Simulation summary

crystal  symmetry  method  result  expt.
chalcopyrite CuBSe$_2$  -  Boltzmann equation in r2SCAN  coherence fraction κ$_C$/(κ$_P$ + κ$_C$) at room temperature from r2SCAN BTE calculations 3.00 %; highest-to-lowest directional ratio of lattice thermal conductivity κ$_l$ at room temperature obtained by solving the BTE with r2SCAN force constants 1.15; minimum over directions of the lattice thermal conductivity κ$_l$ at room temperature from r2SCAN Boltzmann transport 6.92 W/m-K; r2SCAN BTE mode-averaged phonon linewidth normalized by frequency at room temperature 1.40 %; orientationally averaged κ$_{lat}$ at room temperature from r2SCAN 7.26 W/m-K  -
chalcopyrite silver selenogallate  -  Boltzmann equation in r2SCAN  coherence fraction κ$_C$/(κ$_P$ + κ$_C$) at room temperature from r2SCAN BTE calculations 15.00 %; highest-to-lowest directional ratio of lattice thermal conductivity κ$_l$ at room temperature obtained by solving the BTE with r2SCAN force constants 1.15; minimum over directions of the lattice thermal conductivity κ$_l$ at room temperature from r2SCAN Boltzmann transport 0.74 W/m-K; r2SCAN BTE mode-averaged phonon linewidth normalized by frequency at room temperature 5.10 %; orientationally averaged κ$_{lat}$ at room temperature from r2SCAN 0.80 W/m-K  thermal conductivity = 0.011 W/(cm K), or 1.1 W/(m K) (chalcopyrite, single crystal)
defect chalcopyrite HgIn2Te4  I-4  Boltzmann equation in r2SCAN+rVV10  coherence fraction κ$_C$/(κ$_P$ + κ$_C$) at room temperature from r2SCAN BTE calculations 2.76 %; highest-to-lowest directional ratio of lattice thermal conductivity κ$_l$ at room temperature obtained by solving the BTE with r2SCAN force constants 1.07; minimum over directions of the lattice thermal conductivity κ$_l$ at room temperature from r2SCAN Boltzmann transport 1.44 W/m-K; r2SCAN BTE mode-averaged phonon linewidth normalized by frequency at room temperature 1.58 %; lattice thermal conductivity (κ$_{xx}$ + κ$_{yy}$ + κ$_{zz}$)/3 at room temperature (r2SCAN, BTE) 1.51 W/m-K  -
KYTe$_2$  No. 166  Boltzmann equation in r2SCAN+rVV10  coherence fraction κ$_C$/(κ$_P$ + κ$_C$) at room temperature from r2SCAN BTE calculations 2.27 %; highest-to-lowest directional ratio of lattice thermal conductivity κ$_l$ at room temperature obtained by solving the BTE with r2SCAN force constants 1.74; minimum over directions of the lattice thermal conductivity κ$_l$ at room temperature from r2SCAN Boltzmann transport 2.42 W/m-K; r2SCAN BTE mode-averaged phonon linewidth normalized by frequency at room temperature 1.34 %; lattice thermal conductivity (κ$_{xx}$ + κ$_{yy}$ + κ$_{zz}$)/3 at room temperature (r2SCAN, BTE) 3.61 W/m-K  -